Ca1 Fe1 O2 (P4/mmm, no. 123)
functional: PBE
net magnetic moment μ: 0.79 Bohr magnetons per atom

ordered Cd0.5Zn0.5S0.5Se0.5 (P3m1, no. 156), +2% biaxial strain parallel to (0001)
functional: Stillinger-Weber (force field)
total energy per atom referenced to zero strain: 8.053 meV/atom
mean in-plane normal stress in the tension-positive convention: 2.674 GPa

Ag3 Mo2 Ru3 (Amm2, no. 38), shear strain of +5.4% between the [001] and [010] directions
functional: PBE
DOS within ~0.2 eV of E_F: 0.671 states/eV per atom

ordered LiCd0.5Zn0.5P (R3m, no. 160), -1% biaxial strain parallel to (0001)
functional: PBEsol
remark: doubtful
average high-frequency dielectric constant: 10.49
n_∞ (orientational average): 3.239